DFT results

Q: What does RPBE on rescaled r2SCAN geometries give for Ar trapped at a vacancy of Ta in Ta2N [P-31m] (Ar next to 4 N and 5 Ta) (remark: not checked against measurements; the lowest interstitial has a host atom off its site, which may take a high barrier to reach; in the undisturbed crystal it would dissolve less, bind to vacancies more strongly and perhaps move faster)?
A: The binding energy of interstitial Ar to the vacancy (positive if they attract, without zero-point energy) is 6.24 eV and the binding energy of interstitial Ar to the vacancy (positive if they attract, with zero-point energy from r2SCAN) is 6.24 eV.